formula & space group & case & method & atomic volume [Å3/atom] \\
\hline
In3GaAl2Sb6 & Cm & Cm order with 67% unlike pairs & PET-MAD-S 1.6 (machine-learned potential) & 32.0 \\
chalcopyrite-type zinc tin antimonide & - & +1.5% [100] uniaxial strain & r²SCAN+SOC & 31.7 \\